Computed values

| Compound | Case | Method | Remark | Effective correlation energy U_eff at charge state 0 [eV] | Effective correlation energy U_eff at charge state -1 [eV] | Effective correlation energy U_eff at charge state -2 [eV] |
|---|---|---|---|---|---|---|
| near-interfacial N atom occupying one Si site in a stack of SiO2 on the polar planes of 4H-SiC | 0.6 Å into the 4H-SiC from interface 2, the C face, (000-1), of 4H-SiC against SiO2, at a site bonded to 4 C | HISS | one site in one model; includes a wider rearrangement of the stack; the same calculation in HSE06 missed its lab check | 1.05 | 1.57 | -0.15 |